First-principles data

compound  space group  case  expt.  method  remark  result
BaSrNi4  Immm  -  -  BEEF-vdW  -  cell volume per atom 21.7 Å3/atom
alpha-arsenic telluride  -  +1% equibiaxial strain in (001)  -  HSE06+D3  -  d_max from Te to its first coordination shell 3.275 Å; strain along the (001) plane normal -0.746 %
ferroelectric lithium tantalate  R3c  under uniaxial strain of +3% in the [0001] direction, other dimensions fixed  unstrained LiTaO3 (R3c): smallest direct gap = 4.9 eV (298 K)  MS1  -  calculated Eg (direct) 4.179 eV
Ba2ZrGeO6  P4/mmm  on the lattice of Ba2ZrSnO6  -  DFT-HSE06  -  calculated Eg (direct) 3.044 eV
monoclinic CrCoNi₃  Cm  -  -  PET-OMat-S (machine-learned potential)  -  GH 105.0 GPa; E_VRH 264.7 GPa; highest Γ-point phonon frequency of the simulation cell 276.1 cm-1; mixing energy relative to CrCo₄ and CrNi₄ in the I4/m structure 15.34 meV atom⁻¹; Voigt-Reuss-Hill Poisson ratio ν_VRH 0.260; isotropic aggregate VP 6.066 km s⁻¹
orthorhombic Cd₂MgSeTe₂  Imm2  -  -  DFT-PBEsol  doubtful  average electronic part of the relative permittivity 7.571; orientationally averaged refractive index in the long-wavelength limit 2.752
rhombohedral ordered Ga₀.₅Al₀.₅N  R-3m  3 GPa  -  DFT-HSE06  -  calculated bandgap 3.85 eV
orthorhombic TiNb₂Al₉  Fmmm  5 GPa  -  r²SCAN+SOC  -  density of states within about 0.4 eV of the Fermi energy 0.259 states/eV per atom
monoclinic HfTaPt₁₀  C2/m  -3% equibiaxial strain in (001)  -  HSEsol  -  calculated bandgap 0.00 eV
rhombohedral In₄BAs₄Sb  R3m  -  -  DFT-PBEsol  -  density of states within about 0.2 eV of the Fermi energy 0.080 states/eV per atom; GH 21.81 GPa; E_VRH 57.98 GPa; stiffness matrix element C11 79.03 GPa; stiffness matrix element C12 45.21 GPa; stiffness matrix element C13 36.17 GPa
monoclinic Hg₂MnZnS₂Se₂  Cm  -  -  DFT-PBEsol  not the ground state  formation energy -0.36 eV/atom
tetragonal YZnSbO  P4/nmm  -  -  MACE-MPA-0 (machine-learned potential)  -  cell volume per atom 20.2 Å3/atom
hexagonal BaS (barium sulfide)  P6₃/mmc  -  BaS (Fm-3m): bulk modulus = 55.1 GPa (diamond-anvil powder XRD)  DFT-r2SCAN  -  bulk modulus B 43 GPa
hexagonal Ti₆BSb₂  P-62m  -  -  OFR2  -  density of states within about 0.2 eV of the Fermi energy 0.441 states/eV per atom
monoclinic MgSnO₃ (magnesium metastannate)  P2₁/m  under uniaxial strain of -2.4% in the [010] direction, other dimensions fixed  -  DFT-HSE06  -  average nearest-neighbor distance ⟨dNN⟩ 1.986 Å; shortest Sn nearest-neighbour distance 1.997 Å; d_max from Sn to its first coordination shell 2.148 Å
tetragonal Rh₂ZnIn  P4/mmm  -2% equibiaxial strain in (110)  -  DFT (LDA)  -  density of states within about 0.2 eV of the Fermi energy 0.320 states/eV per atom; mean Fermi velocity ⟨vF⟩ 6.077 10⁵ m/s
tetragonal CuInSiS₄  I-4  -  -  vdW-DF-cx  -  calculated bandgap 1.66 eV
rhombohedral BaNiF₆ (barium hexafluoronickelate(IV))  R-3  -  -  DFT-PBEsol  -  wavenumber of the lowest-lying optical phonon at the Brillouin zone centre (negative if imaginary) 67.17 cm-1; average electronic part of the relative permittivity 3.274; orientationally averaged refractive index in the long-wavelength limit 1.809
triclinic Sr₂TlInBr₂Cl₄  P1  -  -  MACE-MPA-0 (machine-learned potential)  -  GH 6.15 GPa; E_VRH 16.29 GPa; highest Γ-point phonon frequency of the simulation cell 203.7 cm-1; mixing energy relative to Sr₂TlInBr₆ and Sr₂TlInCl₆ in the R3 structure 0.612 meV atom⁻¹; Voigt-Reuss-Hill Poisson ratio ν_VRH 0.324; isotropic aggregate VP 2.565 km s⁻¹
monoclinic ScHfIr₂  C2/m  -  -  DFT-HSE06  -  calculated bandgap 0.00 eV
tetragonal Au₃P₂  P-4m2  -  -  BEEF-vdW  -  cell volume per atom 19.0 Å3/atom
tetragonal ZrRh₂Au  P4/mmm  -  -  DFT-HSE06  without LO-TO splitting  maximum zone-center phonon frequency (no LO-TO splitting) 202 cm-1
cubic RhSbS  P2₁3  -  -  PET-MAD-S 1.6 (machine-learned potential)  -  cell volume per atom 18.7 Å3/atom
trigonal Ga₂Al₂AsSb₃  P3m1  -  -  PET-OMat-S (machine-learned potential)  without LO-TO splitting  maximum zone-center phonon frequency (no LO-TO splitting) 320 cm-1